Simulation summary

r²SCAN+rVV10 on rev-vdW-DF2 geometries predicts that an ordered monolayer of the phosphonic acid C6H2F5O3P (R-PO(OH)2 → RPO3H* + ½ H2, R = pentafluorophenyl) on pristine Cu(111) (2.6 molecules/nm², 1 per cell) (remark: not checked against measurements) has an average reaction energy per adsorbate (uncoated surface and gas as reference, negative = favourable) of -1.61 eV and a substrate work function before coating of 4.97 eV.
transition-state theory on rev-vdW-DF2//r²SCAN+rVV10 gives the reaction O-H* + Ru(tmm)(CO)3 → O-Ru(CO)3(tmm·H)* (Ru(tmm)(CO)3 = tricarbonyl(trimethylenemethane)ruthenium) at a full inhibitor layer of 3-hexyne (bound by hexyne + H* → C6H11*; 2.7 per nm²), less one molecule per cell, on amorphous TiO2 with 4.1×10¹⁴ OH/cm² (lateral cell area 1.46 nm², under 10 Pa of gas) (remark: not checked against measurements; one patch of a glass that a learned potential made; the product can fall back, so it assumes a further step that takes 1 s; with estimated vibrations) a log10 of net reaction events per site per second at 150 °C, disregarding competing reactions of -8.7, a log10 of net reaction events per site per second at 250 °C, disregarding competing reactions of -9.6 and a log10 of net reaction events per site per second at 350 °C, disregarding competing reactions of -10.3.
optB88-vdW//rev-vdW-DF2 predicts that the reaction Mo(N(CH3)2)(NH3)* → Mo(N(CH3)2)(NH2)* + H* on Mo/N-terminated β-Mo2N(001) (remark: this method puts whole depositions too far uphill) has a reaction energy at infinite separation of the adsorbed species of -1.05 eV.
harmonic transition-state theory on optB88-vdW//rev-vdW-DF2 predicts that the reaction MoI4* + Si* → MoI3* + SiI* on Si-terminated Mo3Si(110) (remark: the same calculation in rev-vdW-DF2 missed its lab check on barriers; only an estimate, as no saddle converged) has a log10 of the forward rate constant in s⁻¹ at 200 °C, per site at unit coverages of 8.1, a log10 of the forward rate constant in s⁻¹ at 300 °C, per site at unit coverages of 8.9, a log10 of the forward rate constant in s⁻¹ at 400 °C, per site at unit coverages of 9.5 and a log₁₀(k_−1/s⁻¹), reverse step, per site with θ = 1 for each reacting adsorbate, T = 300 °C of 4.6.
DFT-PBEsol predicts that Hf0.5Zr0.5O2:Mg (Pca2₁, 3.12% cation-site substitution, 1.56% of O sites vacant for charge balance) ((111) film with εxx = εyy = +3% in the film plane, one quasirandom Zr16Hf15MgO63 supercell, monodomain, index 1 for the long axis, index 3 for the polarization direction relative to fluorite) (remark: not checked against measurements) has a piezoelectric stress constant e33 of -1.24 C/m², a piezoelectric stress constant e31 of -2.65 C/m², a piezoelectric stress constant e32 of -1.94 C/m², a piezoelectric stress constant e15 of -0.38 C/m² and a piezoelectric stress constant e24 of 0.93 C/m².
DFT-r2SCAN gives a Zn atom (bonded to 5 O; 3.50 Å from the defect) at an O vacancy holding one H (charge -1; as H on metal; the missing O was bonded to 1 Ga and 2 Zn; nearest metals Ga at 1.5 Å, Zn at 1.7 Å, Zn at 1.8 Å, Zn at 2.7 Å and Ga at 3.3 Å) in In-Ga-Zn oxide (amorphous, 1:3:6 metal atomic ratio) (remark: such values missed their lab check; a learned potential made the glass; metals trap two of the electrons, and in HSE06 such forms are almost never as stable as charge +1; the sign means little, as η is near 1) a QCC C_Q for Zn-67 of 13.4 MHz and an EFG asymmetry parameter η of 0.94.
r²SCAN-D4//ωB97X-D3(BJ) gives the gas-phase dissociative ionization e⁻ + GaMe(nBu) → GaMe + nBu⁺ (rearranged) + 2 e⁻ (remark: not checked against measurements) an Eth (thermochemical, 0 K) of 8.35 eV.
DFT-PBEsol predicts that the band of the Si-O stretch of OH bonded to Si (mixed with the motion of the slab's own bonds; one mode per cell) at the reacting site after the step O-H* + (O)2HfCl2* → (O)3HfCl* + HCl (earlier: HfCl4 binds at O-H and loses Cl as HCl, then the grafted group loses Cl as HCl to another O-H) on a-SiO2 surface at a coverage of 4.1 OH/nm² (A_cell = 1.5 nm²) (remark: such values missed their lab check in r2SCAN+rVV10; one small patch, and a learned potential made the glass; the product may have lower forms) has a band position (harmonic approximation) of 937 cm-1.
DFT-HSE06 gives S substituting for W in an isolated 2H-WS2 monolayer biaxially stretched by 4% (remark: such sites, shapes and spins missed their lab check) a N_↑ − N_↓ (q = +1) of 1 μB, a N_↑ − N_↓ (q = 0) of 0.0 μB and a N_↑ − N_↓ (q = -1) of 1 μB.
RPBE//r²SCAN+rVV10 predicts that the reaction C2H5* + H* → C2H6(g) (recombinative desorption) at two bonded surface atoms (Al-C2H5 and N-H) on otherwise adsorbate-free AlN(10-10) surface (lateral cell area of 1.23 nm²) (remark: r2SCAN+rVV10 missed its lab check on barriers) has an activation energy of 1.78 eV and a reverse reaction barrier relative to the adsorbed product state of 0.80 eV.
rev-vdW-DF2 predicts that Mo2(O2CCF3)4 sublimation (molecular solid, P-1, 1 f.u. per primitive cell) (remark: this method missed its lab check on differences between like compounds; probably too high, as the crystal has no thermal expansion or disorder; a very soft mode may overstate the entropy and pressure) has a Δ_subS at 298 K and 1 bar of 272 J/(mol K).
PBEsol (partly with r²SCAN force constants) + T-matrix and Boltzmann transport predicts that a B interstitial (B_i) in 4H-SiC (4H structure, charge state +3, electron-phonon scattering not included, defect density 1e20 cm^-3) (remark: the same calculation in r2SCAN missed its lab check on dopants that give free carriers; the defect's scattering is probably a little low; from a small supercell, whose images affect the defect strongly) has an average rate of phonon scattering by defects at 2 THz from bond-stiffness changes alone of 0.017 ns⁻¹, an average rate of phonon scattering by defects at 3 THz from bond-stiffness changes alone of 0.11 ns⁻¹, an average rate of phonon scattering by defects at 4 THz from bond-stiffness changes alone of 0.50 ns⁻¹, an average rate of phonon scattering by defects at 6 THz from bond-stiffness changes alone of 5.3 ns⁻¹, an average rate of phonon scattering by defects at 8 THz from bond-stiffness changes alone of 58 ns⁻¹ and an average rate of phonon scattering by defects at 12 THz from bond-stiffness changes alone of 140 ns⁻¹.
ωB97M-V/SMD//B3LYP-D4 predicts that Si–H bond cleavage in the silicon cluster model SiH2(SiH3)-H by HF2⁻ in aqueous solution (3 additional explicit water molecules, 1 M etchant, associative mechanism) (remark: this method missed its lab check) has a ΔG(separated reactants → reactant complex) at 25 °C of 29.6 kJ/mol, a Gibbs energy change at 25 °C on going from the separated reactants to transition state 1 (Si-F formation accompanied by 2 H transfers) of 67.4 kJ/mol, a free energy of the adduct intermediate relative to the isolated reactants at 25 °C of 62.0 kJ/mol, a Gibbs energy change from the separated reactants to transition state 2 (Si–H bond scission accompanied by hydrogen transfer) at 25 °C of 72.4 kJ/mol and a relative Gibbs energy of the post-reaction complex (25 °C, separated reactants as zero) of -57.0 kJ/mol.
PBEsol ΔSCF on HSE06 geometries gives a Ge atom (bonded to 4 Ge at 2.39 to 2.43 Å; 2.0 Å into the Ge from the interface) in a stack of GeO2 on Ge(111) (remark: atoms' shifts narrowly missed their lab check; one small model of the interface) a germanium 2p binding energy minus its average over the interior of the Ge layer of -0.26 eV, a Ge 2p binding energy shift without final-state screening, measured from the average line inside the germanium of -0.29 eV and an electronic relaxation contribution to the Ge 2p BE shift from the average over interior atoms of the germanium layer of 0.03 eV.
ωB97M-V//PBE0-D3(BJ) gives the gas-phase reaction B(CH2tBu)Cl2 → BCl2 + CH2tBu (remark: not checked against measurements) a bond strength as the dissociation enthalpy at T = 298 K of 438.1 kJ/mol, a Gibbs free energy of reaction at 298 K and 1 bar of 379 kJ/mol, a Gibbs free energy of reaction at 500 K and 1 bar of 337 kJ/mol and a Gibbs free energy of reaction at 700 K and 1 bar of 295 kJ/mol.
DFT-HSE06 predicts that a N-for-O substitution (N_O) in HfO2 (space group Pca21, No. 29) (charge 0, spin 1/2, on the O site with 3 Hf at a mean 2.10 Å, about C1 symmetry, nucleus: O with 4 Hf at 2.12 to 2.26 Å, 2.8 Å from the atom with the most spin) (remark: the electron may be partly the host's own) has a p-orbital spin population in the atom's PAW sphere of 0.019 electrons.